Computed values

GaAs (gallium arsenide), titanium interstitial defect, charge +1, spin 3/2, about Td symmetry, nucleus: Ti with 4 Ga at 2.63 Å and 6 As at 2.85 Å, part of the defect and with the most spin | DD-PBE0 on HSE06 geometries | atomic spin population (Voronoi partitioning): 1.955 electrons
α-cristobalite SiO2(101) with 4.9 single silanols per nm², band of the Si-O stretch of O bonded to Ru and Si (one mode per cell) at the reacting site after the step O-H* + RuCpEt(CO)2 → O-Ru(C5H5)(CO)2* + C2H6, 1.6 nm² cell | rev-vdW-DF2 (remark: not checked against measurements; the product may have lower forms) | IR intensity per cell with the field normal to the surface: 320 km/mol
2H-MoS₂ (P63/mmc) with a substitutional N_S density of 7.7×10²⁰ cm⁻³ (2.08% of the S sublattice), layered crystal in bulk form, neutral dopant superlattice, r2SCAN+rVV10 cell parameters of the undoped host, SOC excluded | LAK on r2SCAN+rVV10 geometries (remark: not checked against measurements; the mass is rough, as the band is strongly mixed) | carrier group velocity at the Fermi surface divided by that of the pristine host band, corrected for the array's zone folding: 0.87
In-Zn-O in the amorphous phase (In:Zn at. ratio 2:1), O atom (bonded to 3 In; 3.24 Å from the defect) at two interstitial H from a split H2 (charge 0; as one H on metal and a hydroxyl; the metals nearest to either H are Zn at 1.6 Å, Zn at 1.7 Å, In at 2.6 Å, Zn at 2.6 Å and In at 2.6 Å) | DFT (r2SCAN) (remark: such values missed their lab check; a learned potential made the glass) | ¹⁷O C_Q: 4.69 MHz | quadrupolar asymmetry: 0.32
gas-phase reaction LaCp2H → LaCp2 + H | a collision-limit estimate on r2SCAN-D4//PBE0-D3(BJ) (remark: not checked against measurements) | log10 of an upper bound on the high-pressure rate constant in s⁻¹ at 200 °C: -13.6 | log10 of an upper bound on the high-pressure rate constant in s⁻¹ at 300 °C: -8.3 | log10 of an upper bound on the high-pressure rate constant in s⁻¹ at 400 °C: -4.6
near-interfacial oxygen vacancy in the Si₂N₂O/Si(001) system, at a depth of 2.7 Å in amorphous Si₂N₂O from interface 1, 2-fold coordinated by Si | TASK (remark: one site in one model; shallow levels aren't counted; the defect moves or rebonds away from this site) | defect charge stable across the Si bandgap: 0.00 e
the reaction Hf(N(CH3)2)2* + H* → Hf(N(CH3)2)* + HN(CH3)2* on Hf/N-terminated HfN(100) | harmonic transition-state theory on rev-vdW-DF2 (remark: this method missed its lab check on barriers; the saddle is only one stage's, and another may be higher; a much lower path may exist; DFT didn't follow the whole path) | log10 of the site-normalized forward rate constant in s⁻¹ at unit coverages, 200 °C: -12.6 | log10 of the site-normalized forward rate constant in s⁻¹ at unit coverages, 300 °C: -8.0 | log10 of the site-normalized forward rate constant in s⁻¹ at unit coverages, 400 °C: -4.8 | common logarithm of the rate constant of the back reaction in s⁻¹ per site, at 300 °C and unit coverages: 8.1
Ga-Zn-O in the amorphous phase (Ga:Zn at. ratio 5:1), Ga atom (neighbours O at 1.82, 1.82, 1.88 and 1.88 Å; nearest metal Ga at 3.03 Å; 3.62 Å from the defect) at an O vacancy holding two H (charge +1; as two H on metals; the missing O was bonded to 2 Ga and 1 Zn; nearest metals Ga at 1.8 Å, Ga at 2.2 Å, Zn at 2.3 Å, Ga at 2.9 Å and Ga at 3.2 Å) | HSE06 on r2SCAN geometries (remark: a learned potential made the glass; the structure isn't a minimum in HSE06; this method's Ga and In couplings were 30 to 70% too small in two measured radicals; the isotropic part lacks core polarization; this form is never the stable one in HSE06) | isotropic hyperfine coupling a_iso of gallium-69: -7.0 MHz | principal value of A(⁶⁹Ga) with the smallest magnitude: -6.3 MHz | principal value of A(⁶⁹Ga) with the second-largest magnitude: -6.9 MHz | ⁶⁹Ga hyperfine coupling Azz (largest-magnitude principal value): -7.7 MHz